We ran r2SCAN on TiVGeC [P6₃mc] and found that its average QTAIM charge of Ti is 1.51 e, its average QTAIM charge of V is 1.29 e, its average QTAIM charge of Ge is -0.90 e and its average QTAIM charge of C is -1.90 e.

When La₂GaSi₂ [C2/m] is calculated with r2SCAN, the free-carrier plasma frequency is 2.37 eV, the root-mean-square Fermi velocity is 4.18 ×10⁵ m/s, the ρ0 × λ is 38.6 ×10⁻¹⁶ Ω m², the plasma frequency along the direction where it is lowest is 2.18 eV, the maximum plasma frequency is 2.55 eV and the best-axis ρλ is 32.5 ×10⁻¹⁶ Ω m².

We ran r²SCAN+U on CoSO₄ [I-4] and found that its average volume of cobalt atoms by Bader partitioning is 11.9 Å3, its average volume of sulfur atoms by Bader partitioning is 3.5 Å3 and its average volume of oxygen atoms by Bader partitioning is 17.6 Å3.

When Rb₃UI₂Cl₆ [C2/m] is calculated with r²SCAN+U, the band center ε_5p − E_VBM of occupied I states is -0.37 eV, the 3p orbital population per Cl atom (occupied states) is 5.3 and the band center ε_3p − E_VBM of occupied Cl states is -3.01 eV.